Computed values

[HSE06 hybrid DFT] Na3ScF6 (space group P21/c), Se substituting for F (site 1 of 3), 1 in 24: lattice constant a = 5.781 Å, lattice constant b = 5.902 Å, lattice constant c = 9.981 Å, mean distance from the doped site to its 3 nearest neighbours = 2.682 Å, change in volume per atom = 5.125 %
[HSE06 hybrid DFT] dimagnesium silicate (space group P-3m1, no. 164), palladium incorporated on the magnesium sublattice (site 1 of 2), 1 in 8: lattice constant a = 6.012 Å, lattice constant c = 4.773 Å, mean distance from the doped site to its 6 nearest neighbours = 2.276 Å, change in volume per atom = 2.174 %
[r2SCAN meta-GGA] Ca5Sn3H (space group Fmmm, no. 69): lattice constant a = 11.56 Å, lattice constant b = 11.56 Å, lattice constant c = 14.90 Å
[HSE06 hybrid DFT] CaSnP2O8 (space group C2/m), Si substituting for P, 1 in 6: lattice constant a = 8.129 Å, lattice constant b = 5.305 Å, lattice constant c = 7.147 Å, mean distance from the doped site to its 4 nearest neighbours = 1.626 Å, change in volume per atom = 0.349 %
[DFT (PBEsol)] barium chromate(V) (space group R-3m, no. 166), lanthanum incorporated on the barium sublattice (10-fold site), 1 in 6: lattice constant a = 5.672 Å, lattice constant c = 20.90 Å, mean distance from the doped site to its 10 nearest neighbours = 2.762 Å, change in volume per atom = -1.966 %
[HSE06+D3] Hf2Zr2TiSe10 (space group Cm): lattice constant a = 22.98 Å, lattice constant b = 3.719 Å, lattice constant c = 9.010 Å, density = 6.082 g/cm³, mean distance to the nearest neighbour = 2.626 Å, β of the conventional cell = 102.5 °
[r2SCAN meta-GGA] Ag7Al (space group P4/mmm, no. 123), zinc incorporated on the aluminum sublattice, 1 in 4: lattice constant a = 4.084 Å, lattice constant c = 8.124 Å, mean distance from the doped site to its 12 nearest neighbours = 2.864 Å, change in volume per atom = -0.179 %
[r2SCAN meta-GGA] Cu2AlS3 (space group Cc, no. 9), lead incorporated on the aluminum sublattice, 1 in 6: lattice constant a = 6.505 Å, lattice constant b = 11.25 Å, lattice constant c = 6.456 Å, mean distance from the doped site to its 4 nearest neighbours = 2.572 Å, change in volume per atom = 2.404 %
[r2SCAN meta-GGA] Al3AsSb2 (space group Pm), Si substituting for Al (site 4 of 6), 1 in 12: lattice constant a = 7.340 Å, lattice constant b = 4.291 Å, lattice constant c = 10.34 Å, mean distance from the doped site to its 4 nearest neighbours = 2.580 Å, change in volume per atom = -0.049 %
[r2SCAN meta-GGA] zircon (ZrSiO4), rhodium incorporated on the silicon sublattice, 1 in 6: lattice constant a = 6.646 Å, lattice constant c = 6.109 Å, mean distance from the doped site to its 4 nearest neighbours = 1.843 Å, change in volume per atom = 2.691 %
[r2SCAN meta-GGA] AgIn4AlSe8 (space group P-42m, no. 111): lattice constant a = 5.838 Å, lattice constant c = 11.71 Å
[r2SCAN meta-GGA] β-tellurium(VI) oxide, indium incorporated on the tellurium sublattice, 1 in 8: lattice constant a = 4.962 Å, lattice constant c = 13.29 Å, mean distance from the doped site to its 6 nearest neighbours = 2.116 Å, change in volume per atom = 2.351 %
[r2SCAN meta-GGA] Co2Ni3Si10 (space group I4/mmm, no. 139), aluminum incorporated on the silicon sublattice (site 3 of 3), 5% Al: lattice constant a = 3.788 Å, lattice constant c = 26.69 Å, mean distance from the doped site to its 4 nearest neighbours = 2.365 Å, change in volume per atom = 0.662 %
[r2SCAN meta-GGA] ZrTa2MoSi2 (space group Fmm2): lattice constant a = 5.100 Å, lattice constant b = 8.816 Å, lattice constant c = 8.743 Å, density = 10.23 g/cm³, mean distance to the nearest neighbour = 2.614 Å, mean distance from Si to its 10 nearest neighbours = 2.630 Å
[DFT (PBEsol)] Cs2CdNiF6 (space group Fm-3m), Al substituting for Cd, 1 in 4 (remark: not the ground state): lattice constant a = 8.567 Å, mean distance from the doped site to its 6 nearest neighbours = 1.845 Å, change in volume per atom = -0.759 %
[r2SCAN meta-GGA] Ag2CdSiS4 (space group Pmn21, no. 31), niobium incorporated on the cadmium sublattice, 1 in 4: lattice constant a = 7.634 Å, lattice constant b = 7.036 Å, lattice constant c = 6.580 Å, mean distance from the doped site to its 4 nearest neighbours = 2.441 Å, change in volume per atom = -0.692 %
[r2SCAN meta-GGA] Y2AuZn (space group Fm-3m, no. 225): lattice constant a = 7.153 Å
[r2SCAN meta-GGA] merenskyite (palladium ditelluride), chlorine incorporated on the tellurium sublattice, 1 in 36 (remark: doubtful: the k-mesh, or the interpolation on it, may be too coarse): lattice constant a = 4.068 Å, lattice constant c = 5.221 Å
[r2SCAN meta-GGA] Sc10Sb3Te3 (space group P-62m), In substituting for Sc (next to 3 Sb, 2 Sc and 3 Te), 1 in 20: lattice constant a = 8.543 Å, lattice constant c = 5.856 Å, mean distance from the doped site to its 8 nearest neighbours = 3.093 Å, change in volume per atom = 1.537 %
[r2SCAN meta-GGA] GaAlBi2 (space group I-42d, no. 122): lattice constant a = 6.358 Å, lattice constant c = 12.72 Å, density = 6.648 g/cm³, mean distance to the nearest neighbour = 2.752 Å, shortest distance between two atoms = 2.750 Å
[r2SCAN meta-GGA] BaPt2InSn (space group P21/m, no. 11): lattice constant a = 4.890 Å, lattice constant b = 4.706 Å, lattice constant c = 10.61 Å, density = 10.36 g/cm³, mean distance to the nearest neighbour = 2.813 Å, β of the conventional cell = 92.45 °
[r2SCAN meta-GGA] Co3Ni2 (space group R-3m, no. 166): lattice constant a = 2.465 Å, lattice constant c = 30.37 Å, density = 9.172 g/cm³, mean distance to the nearest neighbour = 2.465 Å, shortest distance between two atoms = 2.465 Å
[r2SCAN meta-GGA] vanadium aluminium carbide MAX phase, copper incorporated on the vanadium sublattice, 1 in 16: lattice constant a = 2.886 Å, lattice constant c = 13.13 Å, mean distance from the doped site to its 3 nearest neighbours = 2.121 Å, change in volume per atom = 0.157 %
[r2SCAN meta-GGA] Ni5O8 (space group C2/m, no. 12) (remark: not the ground state): lattice constant a = 9.164 Å, lattice constant b = 5.578 Å, lattice constant c = 4.770 Å
[r2SCAN meta-GGA] MnCo2Ge (space group Fm-3m, no. 225), antimony incorporated on the cobalt sublattice, 1 in 16: lattice constant a = 5.780 Å, mean distance from the doped site to its 8 nearest neighbours = 2.666 Å, change in volume per atom = 5.103 %
[r2SCAN meta-GGA] Ga2NAs (space group Pm, no. 6): lattice constant a = 6.256 Å, lattice constant b = 3.587 Å, lattice constant c = 8.862 Å
[r2SCAN meta-GGA] Y2CuO4 (space group Cmce, no. 64), zirconium incorporated on the yttrium sublattice, 1 in 8: lattice constant a = 11.64 Å, lattice constant b = 5.492 Å, lattice constant c = 5.427 Å, mean distance from the doped site to its 6 nearest neighbours = 2.168 Å, change in volume per atom = -1.129 %
[r2SCAN meta-GGA] Nb2NiAl3 (space group P63/mmc, no. 194): lattice constant a = 5.126 Å, lattice constant c = 7.795 Å
[r2SCAN meta-GGA] BaMg8Al4 (space group I4/mmm, no. 139), cadmium incorporated on the magnesium sublattice (10-fold site), 1 in 32: lattice constant a = 10.03 Å, lattice constant c = 5.777 Å, mean distance from the doped site to its 10 nearest neighbours = 3.048 Å, change in volume per atom = -0.241 %
[r2SCAN meta-GGA] Y3ScO (space group R-3m, no. 166): lattice constant a = 6.895 Å, lattice constant c = 8.447 Å
[r2SCAN meta-GGA] D024 TiPd3 (space group P63/mmc, no. 194), platinum incorporated on the titanium sublattice (site 1 of 2), 1 in 12: lattice constant a = 5.514 Å, lattice constant c = 8.989 Å, mean distance from the doped site to its 12 nearest neighbours = 2.785 Å, change in volume per atom = 0.246 %
[HSE06 hybrid DFT] Na2H4NiSe2O10 (space group P-1, no. 2), nitrogen incorporated on the oxygen sublattice (site 4 of 5), 1 in 20: lattice constant a = 5.527 Å, lattice constant b = 5.990 Å, lattice constant c = 7.295 Å, mean distance from the doped site to its nearest neighbour = 1.723 Å, change in volume per atom = 0.785 %